First-principles data

* gallium arsenide in F-43m, no. 216, Si_As at the perfect screw dislocation, Burgers vector 1/2⟨110⟩, line along ⟨110⟩, core structure: glide set, reconstructed with a double period, one defect per 16.0 Å of line: HSE06 on r2SCAN geometries (remark: the same calculation in r2SCAN missed its lab check in Si) E_b to the dislocation (E_b > 0 attractive), E_F − E_VBM = 0.17 eV 1.12 eV, E_b to the dislocation (E_b > 0 attractive), E_F − E_VBM = 1.16 eV 0.54 eV
* wurtzite Al0.75Y0.25N(0001) film sandwiched between C-terminated TaC(111) electrodes under short-circuit conditions, 8 cation layers, ordered alloy whose minority cations form zigzag chains, rocksalt TaC pseudomorphic to the film, single ferroelectric domain, abrupt junctions: r2SCAN+rVV10 (remark: not checked against measurements) second in-plane principal strain ε_2 of the electrode lattice-matched to the film (tension positive) 2.1 %, principal strain ε_max of the electrode constrained to the film lattice (negative if compressive) 6.2 %
* amorphous InGaZnO_x (In/Ga/Zn molar ratio 1/3/6), In atom (neighbours O at 2.13, 2.14, 2.19 and 2.22 Å; nearest metal Zn at 3.23 Å; 2.28 Å from the defect) with the most spin in its sphere at an O vacancy holding one H (charge 0; as H on metal; the missing O was bonded to 3 In and 1 Zn; nearest metals Zn at 2.3 Å, In at 2.3 Å, In at 2.3 Å, In at 2.6 Å and In at 3.0 Å): LAK on r2SCAN geometries (remark: a learned potential made the glass; it may ionize in a larger cell; this form is never the stable one in HSE06) s-orbital spin population in the atom's PAW sphere 0.158 electrons, p component of the local spin magnetization in the PAW sphere 0.035 electrons, net spin of d character in the atom's projector augmented-wave sphere -0.001 electrons
* bare Mo(110), band of the Ga-C stretch of CH3 bonded to Ga and Mo (one mode per cell) at the reacting site after the step GaMe3 → GaMe2* + Me*, 1.1 nm² cell: PBEsol (remark: such values missed their lab check in r2SCAN+rVV10; the product may have lower forms) wave number (harmonic) 437 cm^-1
* amorphous oxide of In and Zn in the atomic ratio 1:1, O atom (bonded to 2 In and 1 Zn; 3.20 Å from the defect) at an O vacancy with one H 2.3 Å away (charge -1; as H on metal; the missing O was bonded to 1 In and 3 Zn; the metals nearest to the vacant site are In at 1.5 Å, Zn at 1.7 Å, Zn at 1.9 Å, Zn at 2.4 Å and Zn at 3.4 Å): r2SCAN (remark: not checked against measurements; a learned potential made the glass; it may ionize in a larger cell; metals trap two of the electrons, and in HSE06 such forms are almost never as stable as charge +1; without the cell's charged background, about 0.2 eV higher per unit of positive charge; with the core hole its sign may differ) initial-state O 1s core-level shift (CLS) from the mean O binding energy in the defect-free film 0.25 eV, ΔE_B(O 1s, initial state) with respect to the same site in the defect-free cell 0.35 eV
* diamond cubic silicon in Fd-3m, no. 227, Co_i defect, charge 0, spin 1/2, about D3d symmetry, nucleus: Co with 6 Si at 2.33 Å, part of the defect and with the most spin: DD-PBE0 on HSE06 geometries (remark: not HSE06's ground state) Voronoi atomic spin population ρ 1.101 electrons
* the aqueous equilibrium [Ta(HPO4)(OH)4(H2O)]⁻ + H3PO4 ⇌ [Ta(HPO4)(H2PO4)(OH)3]⁻ + 2 H2O, ligand, in any protonation state: phosphate: LC-ωPBE-D3(BJ)/SMD//B3LYP-D4 with no outer waters (remark: not checked against measurements, and ωB97M-V/SMD's mean absolute error on binding constants is 9.3 log units) log10(K_eq) at T = 25 °C 9.5
* ZnO(10-10) (wurtzite), fluorinated, 11.9 F per square nanometre, surface O atom (bonded to Mo of the adsorbate; 1.0 Å above the adsorbate-free surface's top heavy atom) beside reacted MoF6 (split into F5MoO (with O from the slab, on Zn) and F (on Zn)), adsorbed at a surface density of 0.75 × 10¹⁴ per cm²: r2SCAN on r2SCAN+rVV10 geometries (remark: the surface is metastable, as it has a lower form; other products may be lower; less sure, as electrons probably drifted into a level that the hole pulls down) final-state Bader charge of O, including the core-hole charge -0.46 e
* α-alumina in R-3c, no. 167, Hf_Al-Hf_Al pair, charge 0, spin 1, about Ci symmetry, nucleus: O with 2 Al at 1.77 to 1.86 Å and 2 Hf at 2.07 to 2.11 Å, 2.07 Å from the atom with the most spin, mean of 2 alike: HSE06 (remark: the ground state is unsure) Fermi contact hyperfine coupling a_iso of ¹⁷O 2.37 MHz, ¹⁷O dipolar hyperfine coupling T (A∥ = a_iso + 2T) 2.23 MHz, Voronoi atomic spin population ρ 0.110 electrons, s-orbital spin population in the atom's PAW sphere -0.001 electrons, integrated p spin density inside the atomic PAW sphere 0.014 electrons
* a free-standing (110) film of 2 cation layers cut from rutile (P42/mnm) SnO2, bare: r2SCAN+rVV10 (remark: the same calculation in HSE06 missed its lab check; the k-mesh can miss a band edge) IE from the bulk valence band edge (two-face mean) 8.34 eV
* interstitial H in amorphous In-Ge oxide (In:Ge = 5:1), 155-atom sample no. 4, Fermi level at the conduction band minimum, against ½H2: HSE06 (remark: a learned potential made the glass; not checked against measurements) lowest defect formation energy over all sites, charge state +1 -1.40 eV, lowest formation energy over sites at charge -1, considering only hydride configurations at -1 0.78 eV
* Hdmap adsorbed on Al-terminated Ni2Al3(10-11), Hdmap: 1-dimethylamino-2-propanol: rev-vdW-DF2 (remark: this method missed its lab check on binding energies) Gibbs adsorption energy within the harmonic approximation at 200 °C and 10 Pa 0.10 eV, Gibbs adsorption energy within the harmonic approximation at 300 °C and 10 Pa 0.39 eV, Gibbs adsorption energy within the harmonic approximation at 400 °C and 10 Pa 0.68 eV
* MoHCp adsorbed on Si-terminated Mo5Si3(110): rev-vdW-DF2 (remark: this method missed its lab check) formation energy (reference species: Mo(s), CH4(g), H2(g)) 3.76 eV
* zincblende silicon carbide, Au_Si defect, 3C polytype, charge -1, spin 1, about C3v symmetry, nucleus: Au with 4 C at 2.11 to 2.14 Å, part of the defect and with the most spin: PBEsol on HSE06 geometries (remark: the ground state is unsure) Voronoi atomic spin population ρ 0.367 electrons
* H_O in a-SnZnO (Sn:Zn = 2:1): DD-PBE0 (remark: a learned potential made the glass; not checked against measurements; some of its traps are shallow in r2SCAN, and may ionise in a larger cell; at some sites another trap is over 1 eV lower) transition energy E(+1/-1), standard deviation over sites 0.32 eV, spread (1σ) of the +1/-1 defect transition level over sites, once any downhill hop has occurred in each charge state 0.35 eV
* (110) surface of MgF2, reaction Mg* + 2 F* + NH3(g) → Mg vacancy + MgF(NH2)(g) + HF(g) at a top Mg atom (originally bonded to 5 F), simulation cell with a 1.58 nm² cross-section parallel to the surface: rev-vdW-DF2//r2SCAN+rVV10 (remark: r2SCAN+rVV10 missed its lab check on which materials etch) overall reaction energy per atom removed 6.71 eV
* Ge dangling bond (backed by two Si and one Ge) with N in place of the Ge near the interface of SiO2 on relaxed Si0.5Ge0.5(001), within Si0.5Ge0.5, 0.9 Å from interface no. 1: HISS (remark: one site in one model; not checked against measurements) passivation reaction energy (negative if exothermic) exchanging atoms with N2 molecules and Ge (Fermi level at mid-gap of Si0.5Ge0.5) -0.47 eV
* bare Au(111), ordered monolayer of the carboxylic acid C7H6O2 (R-COOH → RCOO* + ½ H2, R = phenyl): r2SCAN+rVV10 on rev-vdW-DF2 geometries (remark: not checked against measurements; without the herringbone reconstruction; a small difference, which magnifies errors) differential reaction energy per molecule from 3.43 to 3.92 molecules/nm² (negative = favorable) -0.8 eV, differential reaction energy per molecule from 3.92 to 4.58 molecules/nm² (negative = favorable) -0.9 eV
* Ge–O bond cleavage in Ge(OGeH3)(OH)2-OGeH3 (a cluster model of GeO2) by HF together with H3O⁺ in aqueous solution, 3 extra explicit H2O, [preassociated etchant] = 1 M, associative mechanism: B3LYP-D4/C-PCM (remark: this method missed its lab check) ΔG at 25 °C from the lower to the upper of the two points defining the ωB97M-V barrier 22.7 kJ/mol
* wurtzite AlN in P63mc, Sn on Al's site, charge 0, spin 1/2, about Cs symmetry, nucleus: N with 3 Al at 1.85 to 1.88 Å and 1 Sn at 2.16 Å, 2.16 Å from the atom with the most spin, mean of 3 alike: HSE06 (remark: this charge is never the stable one) isotropic part of the nitrogen-14 hyperfine tensor 70.2 MHz, nitrogen-14 anisotropic hyperfine parameter (A∥ − a)/2 7.39 MHz, ¹⁴N nuclear quadrupole coupling constant 1.07 MHz, quadrupolar asymmetry parameter η_Q 0.19, Voronoi atomic spin population ρ 0.155 electrons, s-orbital spin population in the atom's PAW sphere 0.023 electrons
* AlSb in F-43m, Zn on Al's site at the Al core of the 30° Shockley partial, Burgers vector 1/6⟨112⟩, line along ⟨110⟩, glide plane (111), core structure: glide set, with its core atoms paired along the line, one defect per 17.5 Å of line: r2SCAN nearest-neighbor distance of Zn in bulk, q = -1 2.64 Å, Lowdin charge of Zn, bulk defect in charge state -1 1.17 e
* Ir(acac)(CO)2 adsorbed on Ir(211) precovered with 7.7 NH per nm², 1.82 nm² cell, acac: acetylacetonate: rev-vdW-DF2 (remark: it may split as it lands) longest Ir-C bond length in the adsorbate 2.25 Å
* hexagonal La2O3 in P-3m1, Ti on La's site, net spin 1 μB at charge 0 and 0 μB at charge -1, in a metastable form at charge 0: HSE06 + one-dimensional multiphonon theory (remark: the spin is unsure; a lower electronic state was found; one vibration describes it poorly; such values missed their lab check badly, and real capture can be far faster) direct MPE electron capture cross section at room temperature (initial charge 0) 9.5e-18 cm², direct MPE electron capture cross section at 150 K (initial charge 0) 2e-19 cm², direct MPE electron capture cross section at 450 K (initial charge 0) 3.9e-17 cm², electron capture coefficient C_n at room temperature by direct multiphonon capture, initial charge state 0 1.1e-10 cm³/s, local Arrhenius activation energy of the electron-capture cross-section σ_n at about 300 K, trap charge 0 before capture 0.11 eV
* amorphous oxide of In and Ga in the atomic ratio 1:2, In atom (bonded to 6 O; 3.89 Å from the defect) at interstitial H (charge -1; as a hydroxyl; nearest metals Ga at 2.3 Å, Ga at 2.5 Å, Ga at 2.5 Å, Ga at 2.6 Å and In at 3.0 Å): HSE06 on r2SCAN geometries (remark: such values missed their lab check, which had only other elements; a learned potential made the glass; metals trap two of the electrons, and in HSE06 such forms are almost never as stable as charge +1; includes a lasting rearrangement of the glass) nuclear quadrupole interaction constant C_Q(¹¹⁵In) -223 MHz
* Si(NH2)2(OH)-NH2 + HO2⁻ (O-O intact) in aqueous solution, Si-N bond cleavage (silicon nitride cluster model), with 3 extra explicit water molecules and 1 M etchant, via an associative route: DLPNO-CCSD(T)/CBS//B3LYP-D4 plus ωB97M-V/SMD solvation (remark: this method missed its lab check) Gibbs free energy of the third intermediate (adduct) relative to the separated reactants at 25 °C 1.9 kJ/mol, TS4 Gibbs energy ΔG referenced to the separate reactants at 25 °C (Si–N bond rupture) 5.0 kJ/mol, ΔG of the product complex vs. separated reactants (25 °C) -32.6 kJ/mol
* a free-standing (001) film of 6 cation layers cut from monoclinic (P21/c) ZrO2, 2×1 cell, bare, doped with 2 Dy for Zr and 1 O vacancy per 54 Å² cell, dopants in the outermost cation layer: one-shot HSE06 on r2SCAN+rVV10 orbitals and geometries (remark: the same calculation in r2SCAN+rVV10 missed its lab check; includes the doped film's leaving its phase with the dopants in the middle) E_seg of Dy from mid-film, negative = favorable -0.184 eV per Dy
* silica in P41212, no. 92, tetragonal α-cristobalite, [100] tension, other five stress components relaxed: r2SCAN Si-O bond length (most elongated bond of this type) under a tensile strain of 0% 1.614 Å, Si-O bond length (most elongated bond of this type) under a tensile strain of 1% 1.613 Å, Si-O bond length (most elongated bond of this type) under a tensile strain of 2.5% 1.612 Å, Si-O bond length (most elongated bond of this type) under a tensile strain of 5% 1.611 Å, Si-O bond length (most elongated bond of this type) under a tensile strain of 6.2% 1.611 Å, Si-O bond length (most elongated bond of this type) under a tensile strain of 6.9% 1.611 Å
* the aqueous conversion of [TaO(C7H4O3)(OH)2(H2O)]⁻ (distorted octahedral, singlet, ligand bound by 1 carboxyl O and 1 phenolic O) to [Ta(C7H4O3)(OH)4]⁻ (octahedral, singlet, ligand bound by 1 carboxyl O and 1 phenolic O), balanced by liquid water; ligand, in any protonation state: salicylate: PBE0-D3(BJ)/SMD//B3LYP-D4 with no outer waters (remark: not checked against measurements) standard Gibbs energy change (ΔG°, 25 °C) -0.2 kJ/mol
* a C dangling bond (backed by three Si) with added F near the interface of Al2O3 on 4H-SiC(0001), 1.0 Å into the 4H-SiC from interface 2, the C face, (000-1), of 4H-SiC against Al2O3: HSE06 (remark: one site in one model; a metastable level; a lower structure may be missing; the passivant doesn't stay bonded at the defect; the defect moves or rebonds away from this site; involves a charge that breaks a bond of the interface's own; the carrier is trapped on other atoms nearby; its depth differs with its charge; this method missed its lab check) (-1/-2) charge transition level above the VBM of 4H-SiC 1.02 eV
* surface reaction N2O(ads) → NO(ads) + N(ads) on Rh(111) precovered with 1.9 ethylcyclopentadienyl groups per nm², 1.57 nm² of surface per periodic cell: harmonic transition-state theory on optB88-vdW//rev-vdW-DF2 (remark: the same calculation in rev-vdW-DF2 missed its lab check on clean surfaces' barriers) log₁₀ of the forward rate constant k_f (s⁻¹) at 200 °C 7.5, log₁₀ of the forward rate constant k_f (s⁻¹) at 300 °C 8.4, log₁₀ of the forward rate constant k_f (s⁻¹) at 400 °C 9.1, common logarithm of the rate constant of the back reaction in s⁻¹ per site, at 300 °C and unit coverages -5.2, log10 of the reactive sticking probability at 300 °C, assuming no blocking by the layer -0.1
* InGaZnO4 (R3m) with Ge on 11.1% of the Zn sites (1.4×10²¹ cm⁻³), crystal with Ga and Zn in separate layers, periodic array of neutral dopants, at the undoped r2SCAN lattice, site symmetry m, no spin-orbit coupling: LAK on r2SCAN geometries (remark: the same calculation in HSE06 missed its lab check) Fermi energy E_F above the valence-band maximum (VBM) 3.816 eV, optical band gap widening 1.841 eV, optical effective mass of the conduction electrons 0.601 mₑ, ħω_p 2.50 eV
* reaction SiF3-SiH2PH2 + HF2⁻ in water that cleaves the Si-Si bond (cluster model of P-doped silicon), with 3 extra explicit water molecules and 1 M etchant, via an associative route: ωB97M-V/SMD//B3LYP-D4 (remark: this method missed its lab check; the change with temperature is unreliable) free energy of activation ΔG_act (80 °C, max. rise from reactants or any prior minimum) 56.4 kJ/mol, log10 of the reaction rate per bond in 1/s from the Eyring equation at 80 °C with 1 M etchant 4.5